{"formula": "gaseous S(O)H⁺", "case": "singlet, cation of: hydridooxosulfur", "xc": "ωB97X-D3(BJ)", "interatomic distance d(S-O) [Å]": 1.429, "interatomic distance d(S-H) [Å]": 1.385, "H–S–O angle [°]": 104}